First-principles data

When the (1 0 0) facet of AlGa2Zr (I-4m2, #119) (7.7-Å-thick slab) is calculated with MS-B86bl, the vacuum work function is 4.16 eV.

We ran r2SCAN on the (11-20) facet of AlCHf2 MAX phase (P63/mmc, #194) (4.9-Å-thick slab) and found that its vacuum work function is 3.62 eV.

When the (0 0 1) facet of Ni3Ti2 (Cmcm, #63) (4.3-Å-thick slab) is calculated with r2SCAN, the vacuum work function is 4.24 eV.

We ran AM05 on the (1 0 0) facet of Pb2Pt (I4/mcm, #140) (7.0-Å-thick slab) and found that its vacuum work function is 3.34 eV.

We ran HSEsol on a (110) film of PdNi4 (about 8 Å thick ({210} on the underlying cubic axes), with Co for the outermost Ni) and found that its vacuum work function is 4.23 eV.

When a thin film exposing the (110) face of Sn (ca. 8 Å thick) is calculated with rMS-RPBEl, the vacuum work function is 3.98 eV.

When the (11-20) facet of OY (R-3m, #166) (10.7-Å-thick slab) is calculated with HISS+SOC, the vacuum work function is 2.60 eV.

When a thin film exposing the (001) face of Co3Fe4 (thickness ≈ 10 Å, indexed as {100} in the underlying cubic cell, Ru substituted for the outermost Fe) is calculated with PBEsol, the vacuum work function is 4.87 eV.

We ran PBEsol on the (1 0 0) facet of NScTi (Pnma, #62) (8.0-Å-thick slab) (remark: doubtful: the cells may differ in a second way, such as a distortion that only some of them made, so their differences needn't come from the stated change) and found that its vacuum work function is 3.28 eV.

We ran HSE06 on the (1 0 0) facet of Pd7Si2Y (I4/mmm, #139) (6.0-Å-thick slab) and found that its vacuum work function is 4.38 eV.

When the (1 0 0) facet of AgBaMg2Si (I4mm, #107) (9.1-Å-thick slab) is calculated with r2SCAN+SOC, the vacuum work function is 3.05 eV.

We ran optB88-vdW on the (1 0 0) facet of Hf4Se (I-42d, #122) (4.1-Å-thick slab) and found that its vacuum work function is 2.82 eV.